DFT results

Q: What does r²SCAN give for Pb substituting for Al (site 1 of 2) in D022 TiAl3 (I4/mmm) (1 in 27)?
A: The lattice constant a is 3.845 Å, the lattice constant c is 8.631 Å, the mean distance from the doped site to its 12 nearest neighbours is 2.901 Å and the change in volume per atom is 1.960 %.

Q: What does r²SCAN give for the (101) Co1 Si1 Ta4 surface (P4/mcc) (7.7 Å thick film)?
A: The surface energy is 2.91 J/m2.